First-principles data

Compound & Symmetry & Theory & Result \\
\hline
Sn3CaTe4 & Cmmm & r2SCAN+rVV10 & electron density of states mass 0.27 m_e; effective density of conduction states at 300 K 3.5e+18 per cm³; distance to the next conduction band 0.00 eV; hole mass 0.048 m_e; hole density of states mass 0.048 m_e; effective density of valence states at 300 K 2.7e+17 per cm³ \\
Fe2CrO5 & C2/c & r2SCAN+U & electron density of states mass 16 m_e; effective density of conduction states at 300 K 1.6e+21 per cm³; distance to the next conduction band of its spin 0.00 eV; hole mass 5.2 m_e; hole density of states mass 6.4 m_e; effective density of valence states at 300 K 4.1e+20 per cm³ \\
PtNaKF6 & P312 & r2SCAN & electron density of states mass 20 m_e; effective density of conduction states at 300 K 2.3e+21 per cm³; distance to the next conduction band 0.01 eV; hole mass 21 m_e; hole density of states mass 26 m_e; effective density of valence states at 300 K 3.4e+21 per cm³ \\
MnPbRbBr5 & C2/c & r2SCAN+U+rVV10 & electron density of states mass 1.8 m_e; effective density of conduction states at 300 K 5.9e+19 per cm³; distance to the next conduction band of its spin 0.16 eV; hole mass 1.8 m_e; hole density of states mass 2.8 m_e; effective density of valence states at 300 K 1.2e+20 per cm³ \\
Na2PbTeO6 & Pnn2 & r2SCAN & electron density of states mass 0.41 m_e; effective density of conduction states at 300 K 6.6e+18 per cm³; distance to the next conduction band 1.47 eV; hole mass 4.5 m_e; hole density of states mass 7.4 m_e; effective density of valence states at 300 K 5.1e+20 per cm³ \\
C26H20CoN10S2 & C2/m & r2SCAN+rVV10 & electron density of states mass 8.3 m_e; effective density of conduction states at 300 K 6e+20 per cm³; distance to the next conduction band of its spin 0.64 eV; hole density of states mass 16 m_e; effective density of valence states at 300 K 1.6e+21 per cm³; distance to the next valence band of its spin 0.00 eV \\
Cu2MgO3 & Pmmn & r2SCAN & electron density of states mass 9.4 m_e; effective density of conduction states at 300 K 7.3e+20 per cm³; distance to the next conduction band of its spin 0.00 eV; hole mass 1.6 m_e; hole density of states mass 8.4 m_e; effective density of valence states at 300 K 6.2e+20 per cm³ \\
VLiCs2Se4 & Fddd & r2SCAN+rVV10 & electron density of states mass 2.5 m_e; effective density of conduction states at 300 K 9.6e+19 per cm³; distance to the next conduction band 0.00 eV; hole mass 1.9 m_e; hole density of states mass 4.2 m_e; effective density of valence states at 300 K 2.1e+20 per cm³ \\
Ta2Sr2O7 & Fd-3m & r2SCAN & electron density of states mass 1.3 m_e; effective density of conduction states at 300 K 3.8e+19 per cm³; distance to the next conduction band 0.00 eV; hole mass 2.0 m_e; hole density of states mass 3.9 m_e; effective density of valence states at 300 K 2e+20 per cm³ \\
Sc3Na2Cl8 & Cm & r2SCAN & electron density of states mass 6.5 m_e; effective density of conduction states at 300 K 4.2e+20 per cm³; distance to the next conduction band of its spin 0.10 eV; hole mass 9.1 m_e; hole density of states mass 10 m_e; effective density of valence states at 300 K 8.2e+20 per cm³ \\
Sr2P4O12·6H2O & P-1 & r2SCAN & electron density of states mass 0.52 m_e; effective density of conduction states at 300 K 9.3e+18 per cm³; distance to the next conduction band 2.04 eV; hole mass 10 m_e; hole density of states mass 7.7 m_e; effective density of valence states at 300 K 5.4e+20 per cm³ \\
RbCeCoF6 & Imma & r2SCAN+U & electron density of states mass 38 m_e; effective density of conduction states at 300 K 5.8e+21 per cm³; distance to the next conduction band of its spin 0.05 eV; hole density of states mass 39 m_e; effective density of valence states at 300 K 6.2e+21 per cm³; distance to the next valence band of its spin 1.57 eV \\
SnZnAsP & R3m & r2SCAN & electron density of states mass 0.067 m_e; effective density of conduction states at 300 K 4.4e+17 per cm³; distance to the next conduction band 1.75 eV; hole mass 0.35 m_e; hole density of states mass 0.90 m_e; effective density of valence states at 300 K 2.1e+19 per cm³ \\
ZnCuSi4O10 & P4/ncc & r2SCAN & electron density of states mass 18 m_e; effective density of conduction states at 300 K 1.8e+21 per cm³; distance to the next conduction band of its spin 0.00 eV; hole mass 20 m_e; hole density of states mass 15 m_e; effective density of valence states at 300 K 1.4e+21 per cm³ \\
BiSr3As & Pmmn & r2SCAN+rVV10 & electron density of states mass 0.56 m_e; effective density of conduction states at 300 K 1.1e+19 per cm³; distance to the next conduction band 0.06 eV; hole mass 0.83 m_e; hole density of states mass 1.3 m_e; effective density of valence states at 300 K 3.6e+19 per cm³ \\
NpLiNa2Br6 & R3 & r2SCAN+rVV10 & electron density of states mass 23 m_e; effective density of conduction states at 300 K 2.8e+21 per cm³; distance to the next conduction band of its spin 0.10 eV; distance to the conduction bottom of the other spin 0.79 eV; hole mass 21 m_e; hole density of states mass 7.8 m_e \\
NbNaCs2I6 & Fm-3m & r2SCAN+rVV10 & electron density of states mass 3.8 m_e; effective density of conduction states at 300 K 1.9e+20 per cm³; distance to the next conduction band of its spin 0.74 eV; hole mass 4.6 m_e; hole density of states mass 3.9 m_e; effective density of valence states at 300 K 1.9e+20 per cm³ \\
Cr2YNaO8 & I-4m2 & r2SCAN & electron density of states mass 1.2 m_e; effective density of conduction states at 300 K 3.4e+19 per cm³; distance to the next conduction band 0.39 eV; hole mass 5.0 m_e; hole density of states mass 6.3 m_e; effective density of valence states at 300 K 3.9e+20 per cm³ \\
SnAuAsTe3 & P2_1/m & r2SCAN+rVV10 & electron density of states mass 0.57 m_e; effective density of conduction states at 300 K 1.1e+19 per cm³; distance to the next conduction band 0.49 eV; hole mass 0.30 m_e; hole density of states mass 1.4 m_e; effective density of valence states at 300 K 4.2e+19 per cm³ \\
BaCaPtO3 & C2/m & r2SCAN & electron density of states mass 3.4 m_e; effective density of conduction states at 300 K 1.6e+20 per cm³; distance to the next conduction band 0.07 eV; hole mass 2.1 m_e; hole density of states mass 4.3 m_e; effective density of valence states at 300 K 2.2e+20 per cm³ \\
Ti2La6O5S8 & P2_1/m & r2SCAN & electron density of states mass 4.2 m_e; effective density of conduction states at 300 K 2.2e+20 per cm³; distance to the next conduction band 0.01 eV; hole mass 1.4 m_e; hole density of states mass 1.6 m_e; effective density of valence states at 300 K 5e+19 per cm³ \\
MoP2O7 & P21/c & r2SCAN+U & electron density of states mass 8.3 m_e; effective density of conduction states at 300 K 6e+20 per cm³; distance to the next conduction band of its spin 0.00 eV; distance to the conduction bottom of the other spin 1.16 eV; hole mass 10 m_e; hole density of states mass 7.5 m_e \\
OsNpNaO6 & P-31c & r2SCAN & electron density of states mass 16 m_e; effective density of conduction states at 300 K 1.6e+21 per cm³; distance to the next conduction band of its spin 0.06 eV; hole mass 2.7 m_e; hole density of states mass 6.0 m_e; effective density of valence states at 300 K 3.7e+20 per cm³ \\
Zn2NF & I-42d & r2SCAN & electron density of states mass 0.22 m_e; effective density of conduction states at 300 K 2.6e+18 per cm³; distance to the next conduction band 3.30 eV; hole mass 2.7 m_e; hole density of states mass 11 m_e; effective density of valence states at 300 K 8.8e+20 per cm³ \\